First-principles data

| formula | symmetry | system | method | remark | result | expt. |
|---|---|---|---|---|---|---|
| ordered Ga0.5Al1.5O3 | Cm, #8 | - | HSE06 | - | energy above competing phases 31 meV/atom | - |
| I18 Mg1 Pb8 Tb18 | P-3m1, #164 | - | r2SCAN+rVV10 | 4f moments left out; the magnetic order is undecided | net magnetic moment 0.03 μB/atom | - |
| Cl1 Nb1 S3 Se2 W2 | Pm, #6 | - | r2SCAN+rVV10 | - | net magnetic moment 0.00 μB/atom | - |
| Al1 Ni1 Pt2 | P4/mmm, #123 | - | r2SCAN+rVV10 | - | largest atomic moment 0.68 μB; magnetisation 0.18 T; size of the spin polarisation at Fermi level 52 %; lead of parallel spins over the best other order 14 meV per magnetic atom | - |
| Ag2 Hg2 Mg2 Na1 S10 Tl3 (100) | C222, #21 | - | r²SCAN | - | surface energy 0.37 J/m2 | - |
| YHfSb | I4/mmm | - | r²SCAN | - | volume 25.0 Å³/atom | - |
| Ba2 Cu1 In1 O3 Te1 (103) | P4/nmm, #129 | - | r²SCAN | - | surface energy 0.67 J/m2 | - |
| Hf5 Pd16 Sc1 Si7 | I4mm, #107 | - | r²SCAN | - | bulk modulus 190 GPa | - |
| C7 Ta4 Zr4 | I4/mmm, #139 | - | r²SCAN | - | density 10.20 g/cm³; energy above competing phases 91 meV/atom; cohesive energy 7.99 eV/atom; states at Fermi level 0.31 per eV per atom | - |
| triclinic tungsten trioxide | P-1, #2 | - | HSE06 | - | theoretical least direct gap 2.99 eV | band gap 2.6 eV (δ (triclinic), before transition to ε phase near -40 C) |
| Na2B4N5H | Pnma | - | r²SCAN | with most of the surface rearranged | mean surface energy of the equilibrium shape 0.66 J/m²; share of the equilibrium shape on its main form of face 57 %; flatness of the equilibrium shape 2.03; elongation of the equilibrium shape 2.42; sphericity of the equilibrium shape 0.71; formation energy of a 5 nm particle -0.931 eV per atom | - |
| Fe2 Si2 Sm1 (001) | I4/mmm, #139 | another cut, no spin | GGA-PBEsol | - | surface energy 1.86 J/m2 | - |
| Al3 N1 O3 | R-3m, #166 | - | r²SCAN | - | formation energy -2.79 eV/atom | - |
| InTaN2 | P63/mmc | - | r²SCAN | - | net magnetic moment 0.00 μB/atom | - |
| K1 Te3 V3 | P-1, #2 | - | r2SCAN+rVV10 | - | largest atomic moment 1.74 μB; magnetisation 0.00 T; lead of parallel spins over the best other order -194 meV per magnetic atom | - |
| strontium thioaluminate | Fddd, #70 | - | an estimate of Ce³⁺'s light (r2SCAN+U ΔSCF and a learned potential's force constants) | - | estimated Stokes shift of Ce³⁺ 0.09 eV; estimated width of each of Ce³⁺'s two emission bands at 300 K 118 meV | - |